At the ωB97X level, rhombohedral AlAg2NaCl6 (R3) shows a computed E_g (direct) of 9.360 eV.
According to DFT (PBEsol), cubic CoCr (Pm-3m) (on the lattice of CrAl) has a mean density of states in a window of roughly ±0.4 eV centred on E_F of 1.943 states/eV per atom, a spin polarization around the Fermi energy of -25.70 %, an isotropic shear modulus μ (Hill approximation) of 22.43 GPa, a modulus of elasticity (Hill average) of 56.76 GPa, a maximum site-projected spin moment of 2.571 μB and a Poisson's ratio (Hill) of 0.265.
According to PET-OMat-S (machine-learned potential), monoclinic V3WP4 (Pm) (remark: without LO-TO splitting) has a top zone-centre optical mode of 436 cm^-1.
According to GFN1-xTB (tight binding), rhombohedral MgPb4Se4Te (R3m) has a bulk modulus B of 75 GPa.
At the HSE12s level, tetragonal Zn3FeHf4 (P4/mmm) (spins ferromagnetic) shows a mean density of states in a window of roughly ±0.4 eV centred on E_F of 0.477 states/eV per atom, a spin polarization around the Fermi energy of 6.56 % and a maximum site-projected spin moment of 3.331 μB.
According to DFT (PBEsol), ZrB12 (Fm-3m) has a lowest optical phonon frequency at Γ (imaginary shown as negative) of 184.5 cm^-1.
At the hybrid DFT (HSE06) level, triclinic Rh2FeSe4 (P-1) (remark: doubtful: the cell isn't fully relaxed) shows a magnetization M of 0.00 μB/atom.
According to MS2, tetragonal Li5PS (P4/mmm) has an electron band mass of 0.49 m_0.
According to DFT (PBEsol), GdYO4 (Cm) has a computed bandgap of 2.90 eV.
According to TASK, SnGeS4 (P-42c) has a computed E_g (direct) of 2.125 eV.
According to DFT (r2SCAN), rhombohedral BaB2O4 (R3c) (-1% uniaxial strain along [0001]) has an E_strained − E_unstrained of 0.211 meV per atom and a uniaxial normal stress (compression negative) of -0.499 GPa.
At the PBEsol+DMFT level, trigonal Cr6O (P-31m) shows a maximum long-time d-shell magnetic moment in the paramagnetic phase of 0.461 μB, a largest unscreened (instantaneous) d-shell local moment of 2.127 μB and a quasiparticle mass enhancement factor m*/m_b of 1.538.
According to HSE12s, tetragonal SnNiAu2 (P4/mmm) has a lowest optical phonon frequency at Γ (imaginary shown as negative) of 46.27 cm^-1.
At the DFT (r2SCAN) level, Nb (Pm-3n) shows a lattice parameter a of 5.290 Å, a mass density of 8.335 g cm⁻³ and a mean NN distance of 2.723 Å. Experiment gives Nb (Im-3m) a density of 8.57 g/cm³ (at STP).
At the AM05 level, trigonal V3TaTi2C4 (P-3m1) (remark: doubtful: it includes the strain energy of another functional's geometry) shows an E_f of -0.49 eV atom⁻¹.
According to hybrid DFT (HSE06), trigonal Al2Fe2Si (P-3m1) (remark: without LO-TO splitting) has a top zone-centre optical mode of 409 cm^-1.
At the r2SCAN+D3(BJ) level, triclinic C2ClNO (P-1) shows a lattice parameter a of 3.914 Å, a lattice parameter b of 6.662 Å, a c of 6.768 Å, a mass density of 1.764 g cm⁻³ and a mean NN distance of 1.288 Å.
According to hybrid DFT (HSE06), tetragonal Au2La3 (P4/mbm) has a lowest optical phonon frequency at Γ (imaginary shown as negative) of 11.88 cm^-1.
According to PET-MAD-S 1.6 (machine-learned potential), tetragonal ordered ZnSe0.2Te0.8 (I-4) has a bulk modulus B of 49 GPa.
At the hybrid DFT (HSE06) level, TaV4Mo (Cmmm) shows a lowest optical phonon frequency at Γ (imaginary shown as negative) of 134.4 cm^-1.
According to SG4, In2SnI4 (C2/m) has a lowest optical phonon frequency at Γ (imaginary shown as negative) of 29.06 cm^-1.
At the vdW-DF3-opt1 level, tetragonal Ru4WTi5 (P4/mmm) (at 4 GPa) shows a mean density of states in a window of roughly ±0.2 eV centred on E_F of 0.482 states/eV per atom.
According to MEAM (force field), orthorhombic Ni5Pt7 (Pmm2) (+1% biaxial strain in the (010) plane) has an E_strained − E_unstrained of 2.440 meV per atom and a mean biaxial stress (tension positive) of 2.882 GPa.
At the TM level, orthorhombic GaPd2Ba (Pmmn) shows a mean density of states in a window of roughly ±0.2 eV centred on E_F of 0.377 states/eV per atom.
According to r2SCAN+D3(BJ), C32H26P2O4 (P-1) (remark: without LO-TO splitting) has a top zone-centre optical mode of 3236 cm^-1.
At the MACE-MPA-0 (machine-learned potential) level, monoclinic AlSc4SiNO8 (P21/c) shows a cell volume per atom of 11.7 Å³ per atom.
According to DFT (r2SCAN), Mn3Fe3Pt2Ni4 (P2/m) has a magnetization M of 1.95 μB/atom.
According to hybrid DFT (HSE06), Ba3Fe2SnO9 (P-3m1) has a computed bandgap of 0.00 eV.
At the DFT-LDA level, cubic Al3Fe5 (Im-3m) (+2% biaxial strain in the (001) plane) shows a mean density of states in a window of roughly ±0.2 eV centred on E_F of 0.963 states/eV per atom, a spin polarization around the Fermi energy of -39.84 %, a maximum site-projected spin moment of 2.092 μB, a magneto-crystalline anisotropy energy per atom (positive values indicate an easy axis) of 0.015 meV per atom, a magneto-crystalline anisotropy energy (MAE) per volume (positive values favour an easy axis) of 0.223 MJ/m³ and an orbital magnetic moment μ_L of the most magnetic species of 0.031 μB.
At the EAM (force field) level, orthorhombic NiPt2Co3Fe2 (Amm2) (remark: doubtful: it relaxed to a cell whose proportions differ from the given one's by over 8%) shows a lowest optical phonon frequency at Γ (imaginary shown as negative) of 91.81 cm^-1.
According to DFT (r2SCAN), trigonal Pt2Sn3S10 (P-3m1) (remark: doubtful: it includes the strain energy of another functional's geometry) has an E_f of -0.47 eV atom⁻¹.
According to r2SCAN+D4, trigonal ZnSb2 (P-3m1) has a mean density of states in a window of roughly ±0.2 eV centred on E_F of 0.408 states/eV per atom and a Fermi velocity averaged over the Fermi surface of 8.984 10⁵ m/s.